Computed values

When Cd4TeSeS2 (I-42m) is calculated with HSE06+SOC, the undoped carriers of each sign (900 K) is 2.8e+15 per cm³.
We ran HSE06+SOC on chalcopyrite CdSb₂Si and found that its undoped carriers of each sign (600 K) is 1.8e+15 per cm³ and its undoped carriers of each sign (900 K) is 9.4e+16 per cm³.
When LiP₅ (Pna2₁) is calculated with r2SCAN+SOC, the undoped carriers of each sign (900 K) is 2e+16 per cm³.
We ran r2SCAN+SOC on AlCdCuTe₃ (Cm) (remark: The undoped crystal's own electrons and holes change the coefficient by 10 μV/K or more up to 10¹⁸ per cm³ at 900 K, and the second set's often at heavier doping and lower temperature too. Those values hang on the gap, and on giving electrons and holes the same relaxation time. r2SCAN usually makes a gap too narrow. HSE06 gives these bands a gap of 1.36 eV) and found that its undoped carriers of each sign (600 K) is 2.1e+15 per cm³ and its undoped carriers of each sign (900 K) is 1.1e+17 per cm³.
We ran HSE06+SOC on BaCdFP (P4/nmm) and found that its undoped carriers of each sign (900 K) is 7.5e+14 per cm³.
When Cu2MgSnSe4 (I-4) is calculated with r2SCAN+SOC (remark: The undoped crystal's own electrons and holes change the coefficient by 10 μV/K or more up to 10¹⁸ per cm³ at 300 K, up to 10¹⁹ at 600 K and up to 10²⁰ at 900 K, and the second set's often at heavier doping and lower temperature too. Those values, of which some even have their sign reversed, hang on the gap, and on giving electrons and holes the same relaxation time. r2SCAN usually makes a gap too narrow. HSE06 gives these bands a gap of 0.93 eV), the undoped carriers of each sign (300 K) is 4.1e+16 per cm³, the undoped carriers of each sign (600 K) is 1.6e+18 per cm³ and the undoped carriers of each sign (900 K) is 9.5e+18 per cm³.
When half-Heusler PtSbSc (F-43m) is calculated with HSE06+SOC, the undoped carriers of each sign (600 K) is 4.9e+16 per cm³ and the undoped carriers of each sign (900 K) is 1.1e+18 per cm³.
When Pd2P2O7 (C2/c) is calculated with r2SCAN+SOC (remark: The undoped crystal's own electrons and holes change the coefficient by 10 μV/K or more up to 10¹⁹ per cm³ at 900 K, and the second set's often at heavier doping and lower temperature too. Those values, of which some even have their sign reversed, hang on the gap, and on giving electrons and holes the same relaxation time. r2SCAN usually makes a gap too narrow. HSE06 gives these bands a gap of 2.85 eV; The holes are so heavy that they may hop rather than move in bands, which the calculation assumes), the undoped carriers of each sign (600 K) is 1.9e+16 per cm³ and the undoped carriers of each sign (900 K) is 1.4e+18 per cm³.
We ran HSE06+SOC on CuSrTe₃Y (Cmcm) and found that its undoped carriers of each sign (600 K) is 2.3e+15 per cm³ and its undoped carriers of each sign (900 K) is 1.1e+17 per cm³.
We ran r2SCAN+SOC on Cu₂Se₄SiZn (Pmn2₁) (remark: The undoped crystal's own electrons and holes change the coefficient by 10 μV/K or more up to 10¹⁸ per cm³ at 900 K, and the second set's often at heavier doping and lower temperature too. Those values hang on the gap, and on giving electrons and holes the same relaxation time. r2SCAN usually makes a gap too narrow. HSE06 gives these bands a gap of 1.64 eV) and found that its undoped carriers of each sign (600 K) is 3e+15 per cm³ and its undoped carriers of each sign (900 K) is 1.2e+17 per cm³.
We ran HSE06+SOC on S₂ScTl (P6₃/mmc) and found that its undoped carriers of each sign (900 K) is 4.4e+16 per cm³.
When Hf₂Ni₄Sb₄Zr (I-42m) is calculated with r2SCAN+SOC (remark: The undoped crystal's own electrons and holes change the coefficient by 10 μV/K or more up to 10¹⁸ per cm³ at 600 K and up to 10¹⁹ at 900 K, and the second set's often at heavier doping and lower temperature too. Those values, of which some even have their sign reversed, hang on the gap, and on giving electrons and holes the same relaxation time. HSE06 gives these bands a gap of 0.87 eV), the undoped carriers of each sign (600 K) is 1.3e+17 per cm³ and the undoped carriers of each sign (900 K) is 3.4e+18 per cm³.